tetragonal Hg5S4Te (space group No. 82) / HSE06 / calculated E_gap 0.23 eV
Ca3As2P (space group P-62m), +1.5% uniaxial strain along [0001], other dimensions held / r2SCAN (remark: doubtful: the gap is so narrow that the bands may be crossed or inverted) / calculated E_gap 0.11 eV
monoclinic SrCaGe2Se4 (space group No. 10) / r2SCAN / calculated E_gap 1.63 eV
rhombohedral Ge4S6SeTe (space group No. 160) / LAK / calculated E_gap 0.00 eV
hexagonal LuCuO2 (space group No. 194) / HSE06 / calculated E_gap 3.94 eV
monoclinic YAlI4 (space group No. 12), in the unit cell of YGaI4 / TPSS / calculated E_gap 0.49 eV
rhombohedral Ba2SrW2O9 (space group No. 166) / HSE06 / calculated E_gap 4.12 eV
Be2ZnHgS4 (space group P-42m), +1% biaxial strain in the (001) plane / LDA / calculated E_gap 1.84 eV